First-principles data

With GGA-PBEsol, we obtain for Ga_Pt in FePtNi [P3m1, No. 156] (Ga doping level: 25%) an electronic DOS in a window of about ±0.4 eV centered on the Fermi energy of 0.965 states/eV per atom, a DOS spin polarization near E_F of -42.87 %, a net spin magnetic moment per cell of 13.9 Bohr magnetons and a maximum site-projected spin moment of 2.692 Bohr magnetons.